Simulation summary

chalcopyrite-type ZnSnSb2(100)/cubic MgSe(100) interface | r2SCAN+rVV10 with HSE06 band edges | valence band offset of ZnSnSb2 with respect to MgSe 0.951 eV | conduction band offset of ZnSnSb2 with respect to MgSe -1.22 eV
1L-Ca(OH)2/1L-GaS | r2SCAN+rVV10 | binding energy per unit area 11.6 meV/Å² | van der Waals gap 2.41 Å | interface dipole -0.0977 eV
orthorhombic Sr2Ge(001) on top of orthorhombic RuGa2(010) | r2SCAN+rVV10 | ideal work of separation (W_sep) 2.03 J/m² | shortest nearest-neighbour distance across the interface 2.57 Å | interface dipole -2.57 eV
α-Al(100) on top of cubic KMgF3(100) | r2SCAN+rVV10 | shortest nearest-neighbour distance across the interface 2.97 Å | interface dipole 0.456 eV
hexagonal MoP(10-10) on top of monoclinic Ba3As14(001) | r2SCAN+rVV10 (remark: this method failed a lab check: work of separation) | ideal work of separation (W_sep) 0.584 J/m²
rhombohedral NaHoS2(0001) on top of tetragonal Ag2BaGeS4(100) | r2SCAN+rVV10 | ideal work of separation (W_sep) 0.304 J/m² | shortest nearest-neighbour distance across the interface 2.89 Å | interface dipole -1.24 eV
face-centered cubic Pt(100) on top of orthorhombic Pb2OClF(010) | r2SCAN+rVV10 | shortest nearest-neighbour distance across the interface 2.39 Å | interface dipole 0.382 eV
trigonal HfS2(0001)/cubic BN(110) interface | r2SCAN+rVV10 with HSE06 band edges | valence band offset of HfS2 with respect to BN 1.19 eV | conduction band offset of HfS2 with respect to BN -2.76 eV